Calculated properties

At the RPBE//r²SCAN+rVV10 level, the reaction Cl* + H* → HCl(g) (recombinative desorption) at the two atoms of one dimer (Si-Cl and Si-H) on otherwise clean Si$_{0.5}$Ge$_{0.5}$(001) 2×1 surface (2.46 nm² cell) (remark: not checked against measurements; one random arrangement of the alloy) shows a ΔE to the non-interacting products (reaction energy) of 2.24 eV. At the HSE06-D3(BJ)//r²SCAN+rVV10 level, the reaction SiH2Cl* + H* → SiH2* + HCl(g) (elimination from an adsorbed fragment; the group's Cl leaves with the other site's H) at the two atoms of one dimer (Ge-SiH2Cl and Ge-H) on otherwise H-saturated Ge(001)(2×1) (2.56 nm² cell) (remark: not checked against measurements) shows an energy change of reaction to the separated products at the most favorable site identified of 2.04 eV. According to rev-vdW-DF2, the reaction EtCpH* → (EtCp)* + H* on Al-terminated Ni2Al3(10-11) (EtCpH: 1-ethylcyclopentadiene) (remark: not checked against measurements) has a surface reaction energy ΔE, each adsorbate in its own cell of -0.25 eV. According to ωB97M-V//r²SCAN+rVV10, the ligand transfer F* + AlCl(CH3)2 → Cl* + AlF(CH3)2, which hands Cl to a top In atom (originally bonded to 3 O and 3 F) on fluorinated bixbyite In2O3(111), with 3.4 F per nm² (1.78 nm² cell) (remark: not checked against measurements) has a reaction energy ΔE = E(separated products) − E(separated reactants) of -0.64 eV, a reaction energy from the separated reactants to the adsorbed products, before desorption of -2.87 eV and an energy change on desorption of the gaseous product of 2.23 eV.